Calculated properties

Task: estimate the HSE06 result for a neutral vacancy on the Cu sublattice in IrCu$_2$Al$_3$ (space group #123) (24-atom supercell, elemental reference states) (remark: doubtful: it includes the strain energy of another functional's geometry).
Answer: defect formation energy 0.14 eV

Q: What does MS-B86bl give for neutral antisite Mn on the Hf sublattice in HfTiMn$_4$ (space group #216) (24-atom supercell, elemental reference states) (remark: doubtful: it includes the strain energy of another functional's geometry)?
A: The defect formation energy is 1.29 eV.

Q: What does PBEsol give for a neutral vacancy on the vanadium sublattice (8-fold site) in V$_4$Mo$_3$Fe (space group #123) (32-atom supercell, elemental reference states)?
A: The defect formation energy is 3.80 eV.

Task: estimate the N12 result for neutral antisite Ru on the Zr sublattice in Zr$_4$Ru (space group #87) (25-atom supercell, Ru-rich conditions) (remark: doubtful: it includes the strain energy of another functional's geometry).
Answer: defect formation energy 0.08 eV